[transition-state theory on rev-vdW-DF2//r²SCAN+rVV10] amorphous HfO2 surface bearing 6.7 OH groups per nm², HfCl4 adsorbed on a full inhibitor layer of pinacolborane (bound by HBpin + H* → BC6H12O2* + H2; 3.3 per nm²), less one molecule per cell,, 1.19 nm² surface unit cell (remark: not checked against measurements; it binds more strongly between the inhibitors; one patch of a glass that a learned potential made; with estimated vibrations): Arrhenius desorption activation energy of the intact molecule at 250 °C = 0.41 eV, log10 of the rate coefficient for molecular desorption in s⁻¹ at 150 °C = 11.5, log10 of the rate coefficient for molecular desorption in s⁻¹ at 250 °C = 12.5